DFT results

ordered Ta0.4Nb0.6N (space group C2/m, no. 12) / SevenNet-l3i5 (machine-learned potential) / volume per atom 11.1 A^3/atom
ordered PbS0.25Se0.75 (space group I4/mmm, no. 139) / PET-OMAD-S (machine-learned potential) / volume per atom 27.8 A^3/atom
LiYTe2 (lithium yttrium telluride) (space group R3m, no. 160) / PET-OMat-S (machine-learned potential) / volume per atom 37.6 A^3/atom
Dy3Ni13B2 (dysprosium nickel boride) (space group P6/mmm, no. 191) / GGA-PBE / volume per atom 12.7 A^3/atom
AgNi (space group P4/mmm), -1.2% uniaxial strain along [001] / CHGNet 0.3.0 (machine-learned potential) / volume per atom 14.4 A^3/atom
GaAl2Sb3 (gallium aluminum antimonide) (space group I-4m2, no. 119), -0.5% [001] uniaxial strain / GGA-PBE / volume per atom 30.3 A^3/atom
SnHfO4 (tin hafnium oxide) (space group I41md, no. 109) / GGA-PBE / volume per atom 12.7 A^3/atom
RuCo2NiSi4 (ruthenium cobalt nickel silicide) (space group R-3m, no. 166), -3.6% [11-20] uniaxial strain / GGA-PBE / volume per atom 11.3 A^3/atom
LiMgSn (space group P63/mmc) / GGA-PBEsol / volume per atom 21.5 A^3/atom
ordered BaZr0.5Ti0.5O3 (space group P4/mmm, no. 123), -1.6% [110] uniaxial strain / SevenNet-l3i5 (machine-learned potential) / volume per atom 14.2 A^3/atom
ordered Ba0.75Sr0.25SnO3 (space group Pmm2, no. 25) / rigid-ion Morse (force field) (remark: doubtful) / volume per atom 13.9 A^3/atom
ordered In0.75Ga0.25N (space group P-43m, no. 215) / LDA / volume per atom 14.0 A^3/atom